Computed values

* hydroxylated m-HfO$_{2}$(-111) slab with 2.3 singly coordinated and 2.3 bridge-bonded OH groups per nm² of surface, N atom (in C6H19N3OTa; bonded to 2 C and Ta, and to Hf of the surface) of the adsorbed product of the step O-Ta(NMe2)4* + H2O → O-Ta(NMe2)3(OH)* + HNMe2 (earlier: Ta(NMe2)5 binds at O-H and loses NMe2 as HNMe2), θ = 0.76 nm⁻²: r2SCAN ΔSCF on r2SCAN+rVV10 geometries (remark: not checked against measurements; the product may have lower forms) shift of the N 1s binding energy relative to N bonded to 2 C and Ta in gaseous Ta(NMe2)5, mean over 5 alike atoms 0.35 eV, N 1s ΔE$_{i}$, initial-state part, relative to N bonded to 2 C and Ta in gaseous Ta(NMe2)5, averaged over 5 such atoms 1.27 eV, ΔE$_{FS}$, final-state part of the N 1s CLS referenced to N bound to 2 C and Ta in gaseous Ta(N(CH3)2)5, mean of 5 such atoms -0.92 eV